Calculated properties

[r2SCAN+D3(BJ)] Rb2SO2F4 in I4/mmm: calculated E_g^dir = 5.047 eV
[LAK] tetragonal LaAg₂Al₂ in I4/mmm, at 1.5 GPa: calculated E_g = 0.0 eV
[r2SCAN+D3(BJ)] trigonal selenium, +1% uniaxial strain along [0001]: mean lateral strain ε_lat = -0.702 %
[r²SCAN] BaZnTe2O7 in Ama2, at 7.5 GPa: wavenumber of the lowest-lying optical phonon at the Brillouin zone centre (negative if imaginary) = 66.54 cm^-1, average ε_∞ = 4.135, n_avg (long-wavelength limit, mean over directions) = 2.034
[GGA-PBEsol] tetragonal Y₂RuZn in P4/mmm (remark: without LO-TO splitting): maximum zone-center phonon frequency (no LO-TO splitting) = 199 cm^-1
[MACE-MPA-0 (machine-learned potential)] tetragonal RhPt in P4/nmm: wavenumber of the lowest-lying optical phonon at the Brillouin zone centre (negative if imaginary) = 86.71 cm^-1
[WC] trigonal AlAu in P3̄m1, 4 + 4 superlattice: V/N = 17 Å³ per atom
[GGA-PBEsol] cubic VNi₂Sn in Fm3̄m, on the lattice of NbNi2Sn: wavenumber of the lowest-lying optical phonon at the Brillouin zone centre (negative if imaginary) = 79.13 cm^-1